{"compound": "indium gallium antimonide InGa2Sb3", "space_group": "Cc, #9", "system": "vacant Sb site, site 4a at 0.37 0.41 0.11", "method": "r²SCAN+rVV10 with HSE06 band edges", "transition level above valence band (-1/-2) [eV]": 0.36, "transition level below conduction band (-1/-2) [eV]": 0.28, "transition level above valence band (-2/-3) [eV]": 0.51, "transition level below conduction band (-2/-3) [eV]": 0.14}
{"compound": "yttrium iron iridium oxide YFeIrO6", "space_group": "P-31c, #163", "system": "193Ir Mössbauer spectrum", "method": "r2SCAN", "quadrupole splitting (Ir) [mm/s]": 0.53, "field gradient Vzz (Ir) [×10²¹ V/m²]": 3.46, "field gradient's asymmetry (Ir)": 0.00}
{"compound": "Ag2MnTeO6", "space_group": "R3, #146", "system": "at 300 K", "method": "r²SCAN+U", "lattice thermal conductivity within one 100 nm grain (a) [W/(m K)]": 2.4, "lattice thermal conductivity within one 100 nm grain (b) [W/(m K)]": 2.4, "lattice thermal conductivity within one 100 nm grain (c) [W/(m K)]": 0.83}
{"compound": "In3AsO7", "space_group": "C2221, #20", "method": "r2SCAN", "hole polaron mass [m_e]": 4.5}
{"compound": "B19 TiPd", "method": "r²SCANh", "formation energy [eV per atom]": -0.57}
{"compound": "sodium chromium selenide NaCr5Se8", "space_group": "C2/m, #12", "method": "r²SCAN with spin–orbit coupling", "magnetic anisotropy constant [MJ/m³]": 0.0090, "magnetic anisotropy energy [meV per magnetic atom]": 0.0034}
{"compound": "vacancy-ordered layered perovskite Cs3Bi2Br9", "system": "Gd on the Bi site, in the growth that favours it most", "method": "r²SCAN+rVV10 with HSE06 band edges", "remark": "further charges may be stable", "formation energy with Fermi level in mid gap [eV]": 0.12}
{"compound": "W-Fe-Pt compound WFePt4", "space_group": "P4/mmm, #123", "method": "r2SCAN", "field gradient Vzz (W) [×10²¹ V/m²]": 2.10, "field gradient's asymmetry (W)": 0.00}
{"compound": "rock salt NbC", "method": "B3LYP", "formation energy [eV per atom]": -0.57, "expt.": "formation enthalpy = -140.6 kJ/mol (face-centred cubic)"}
{"compound": "CaAu2Ga5", "space_group": "Immm", "method": "r2SCAN", "field gradient Vzz (Au) [×10²¹ V/m²]": 10.0, "field gradient's asymmetry (Au)": 0.66}
{"compound": "Cr-Rh-Ir compound Cr3Rh3Ir2", "space_group": "Immm, #71", "system": "193Ir Mössbauer spectrum", "method": "r2SCAN", "quadrupole splitting (Ir) [mm/s]": 1.75, "field gradient Vzz (Ir) [×10²¹ V/m²]": 11.4, "field gradient's asymmetry (Ir)": 0.04}
{"compound": "SrSnTeSe", "space_group": "Pmm2", "method": "r²SCAN+rVV10 shifted to the HSE06 gap", "refractive index at 589 nm": 3.05}
{"compound": "Ta-Co-Pd compound Ta2Co2Pd", "space_group": "P4/mbm, #127", "method": "r2SCAN", "best other order less best altermagnet [meV per magnetic atom]": 2.8}
{"compound": "BP(110) with a PbS(100) overlayer", "method": "r²SCAN+rVV10 with HSE06 band edges", "remark": "this method missed its lab check", "conduction offset (film less substrate) [eV]": -0.95}
{"compound": "Mg-Rh-Ir compound Mg2RhIr", "space_group": "Cm, #8", "system": "193Ir Mössbauer spectrum", "method": "r2SCAN", "quadrupole splitting (Ir) [mm/s]": -1.64, "field gradient Vzz (Ir) [×10²¹ V/m²]": -10.5, "field gradient's asymmetry (Ir)": 0.25}
{"compound": "Au2PdAl", "space_group": "P4/mmm", "method": "r2SCAN", "field gradient Vzz (Au) [×10²¹ V/m²]": -13.1, "field gradient's asymmetry (Au)": 0.20, "quadrupole coupling size (Au) [MHz]": 173, "highest NQR line (Au) [MHz]": 86.9}
{"compound": "amorphous As15In9Se76", "method": "r2SCAN", "static dielectric constant": 11.872}
{"compound": "a-TeO2", "system": "interstitial C atom, mean over sites", "method": "HSE06", "remark": "this method missed its lab check; a learned potential made the glass; only 2 of 6 sites gave a value", "vertical level above valence band (charge 0 to +1) [eV]": 0.29, "vertical level below conduction band (charge 0 to +1) [eV]": 3.61}
{"compound": "Ba-Pd-Au-In compound Ba2PdAuIn4", "space_group": "Amm2, #38", "system": "197Au Mössbauer spectrum", "method": "r2SCAN", "quadrupole splitting (Au) [mm/s]": 1.59, "field gradient Vzz (Au) [×10²¹ V/m²]": 14.6, "field gradient's asymmetry (Au)": 0.43}
{"compound": "calcium iridium oxide Ca2IrO4", "space_group": "P-62m, #189", "method": "r2SCAN", "field gradient Vzz (Ir) [×10²¹ V/m²]": -12.1, "field gradient's asymmetry (Ir)": 0.48, "quadrupole coupling size (Ir) [MHz]": 238, "highest NQR line (Ir) [MHz]": 123}
{"compound": "Mn-Pt compound MnPt3", "space_group": "P63/mmc, #194", "method": "r2SCAN", "field gradient Vzz (Pt) [×10²¹ V/m²]": 3.11, "field gradient's asymmetry (Pt)": 0.93}
{"compound": "manganese gold antimonide MnAuSb2", "space_group": "Pm, #6", "method": "r²SCAN with spin–orbit coupling", "orbital moments (spins along [0.30 0 1], Mn) [μB]": 0.031, "orbital moments (spins along [1 0 0.02], Mn) [μB]": 0.013}
{"compound": "Rb2Sc2UTe6", "space_group": "C2/m", "method": "HSE06", "calculated least direct gap [eV]": 1.81}
{"compound": "Bi(01-12) deposited on monoclinic BiVO4(11-1)", "method": "r²SCAN+rVV10 with HSE06 band edges", "remark": "this method failed a lab check: a barrier's change between two metals on one substrate", "electron barrier [eV]": 0.52}
{"compound": "V-Au-Al compound V2AuAl", "space_group": "I4/mmm, #139", "method": "r2SCAN", "field gradient Vzz (Au) [×10²¹ V/m²]": -26.1, "field gradient's asymmetry (Au)": 0.00}
{"compound": "thallium chromium tin bromide Tl2CrSnBr6", "space_group": "P-1, #2", "method": "r²SCAN+U+rVV10", "sizes of spin moments (with spin-orbit coupling, Cr) [μB]": 3.56}
{"compound": "MnFe2Ru", "space_group": "I4/mmm", "method": "r²SCAN with spin–orbit coupling", "orbital moments (spins along c, Mn) [μB]": 0.026, "orbital moments (spins along c, Fe) [μB]": 0.065, "orbital moments (spins along c, Ru) [μB]": 0.020, "orbital moments (spins along a, Mn) [μB]": 0.013, "orbital moments (spins along a, Fe) [μB]": 0.061, "orbital moments (spins along a, Ru) [μB]": 0.007}
{"compound": "strontium magnesium silicide SrMgSi", "space_group": "Pnma, #62", "system": "interstitial H atom", "method": "DD-RSH-CAM", "remark": "further charges may be stable", "transition level above valence band (+1/-1) [eV]": 0.03, "transition level below conduction band (+1/-1) [eV]": 0.24}
{"compound": "monoclinic HfO2", "space_group": "P21/c", "system": "interstitial Hf, in the growth that favours it most", "method": "r²SCAN with HSE06 band edges", "remark": "further charges may be stable", "formation energy with Fermi level in mid gap [eV]": 1.24}
{"compound": "Mn-Pd-Pt compound Mn2Pd8Pt", "space_group": "C2/m, #12", "method": "r²SCAN with spin–orbit coupling", "magnetic anisotropy constant [MJ/m³]": 0.10, "magnetic anisotropy energy [meV per magnetic atom]": 0.052}
{"compound": "strontium manganese rhodium oxide Sr3Mn2RhO9", "space_group": "P-3m1, #164", "method": "r2SCAN", "Curie Weiss temperature [K]": 120}
{"compound": "TaN(11-20) (P-62m)/MgF2(100)", "method": "r²SCAN+rVV10", "interface dipole [eV]": -0.18}